## Au2 Co1 Cu1 (No. 12)
DFT (PBEsol) results
lattice parameter along the a axis: 8.652 Å
b: 2.741 Å
unit cell dimension c: 4.898 Å
crystallographic density D_x: 14.99 g/cm3
mean nearest-neighbour (NN) spacing: 2.656 Å
β (conventional cell): 99.93 deg

## Cr1 Fe1 Hg1 Zn1 (No. 99), under 2 GPa pressure
DFT (PBEsol) results
remark: not the ground state
lattice parameter along the a axis: 3.089 Å
unit cell dimension c: 6.058 Å
crystallographic density D_x: 10.74 g/cm3
mean nearest-neighbour (NN) spacing: 2.600 Å
minimum first-shell distance around Fe: 2.528 Å
d_max from Fe to its first coordination shell: 2.749 Å

## B2 CsCl, +1.5% isotropic strain within the (111) plane
DFT (PBEsol) results
lattice parameter along the a axis: 4.098 Å
crystallographic density D_x: 4.065 g/cm3
mean nearest-neighbour (NN) spacing: 3.488 Å
minimum first-shell distance around Cs: 3.488 Å
d_max from Cs to its first coordination shell: 3.569 Å
perpendicular strain ε_⊥ along the (111) normal: -1.082 %
lab value: unstrained CsCl (CsCl type, Pm-3m): a = 4.11 Å (298 K); unstrained CsCl (Pm-3m): density = 3.988 g/cm³ (single crystal, 298 K)

## TaRuC2 (P-6m2), at 3 GPa
DFT (PBEsol) results
lattice parameter along the a axis: 3.017 Å
unit cell dimension c: 5.175 Å
crystallographic density D_x: 12.45 g/cm3
mean nearest-neighbour (NN) spacing: 2.150 Å
Ru-site bond length averaged over the 6 nearest neighbours: 2.129 Å

## Al1 O4 Ta1 (No. 36)
DFT (PBE) results
lattice parameter along the a axis: 3.629 Å
b: 16.12 Å
unit cell dimension c: 5.025 Å
crystallographic density D_x: 6.146 g/cm3
mean nearest-neighbour (NN) spacing: 1.849 Å
lab value: Al1 O4 Ta1 (alumotantite, Pbcn): density = 7.47 g/cm³

## cubic ZnTe
DFT (r2SCAN) results
lattice parameter along the a axis: 6.115 Å
crystallographic density D_x: 5.605 g/cm3
mean nearest-neighbour (NN) spacing: 2.648 Å
lab value: a = 6.104 Å (sphalerite), density = 5.636 g/cm³ (cubic, single crystal, 298 K)

## Co2 Mn2 O9 V2 (No. 165)
PBE+U results
lattice parameter along the a axis: 5.165 Å
unit cell dimension c: 14.00 Å

## B4 Re1 (No. 71)
DFT (PBE) results
lattice parameter along the a axis: 2.994 Å
b: 4.948 Å
unit cell dimension c: 5.682 Å
crystallographic density D_x: 9.052 g/cm3
mean nearest-neighbour (NN) spacing: 1.846 Å
minimum first-shell distance around Re: 2.182 Å